Computed values

HSE06 on r²SCAN geometries run on a-InGaZnO4 cooled at a rate of 270 × 10¹² K/s, O atom (bonded to 1 In and 3 Zn; 3.68 Å from the defect) at interstitial H (charge +1; as a hydroxyl; nearest metals In at 2.7 Å, Zn at 2.8 Å, In at 2.8 Å, In at 3.1 Å and In at 3.1 Å) (remark: such values missed their lab check; a learned potential made the glass; includes a lasting rearrangement of the glass) finished: ¹⁷O QCC (C_Q) = 1.16 MHz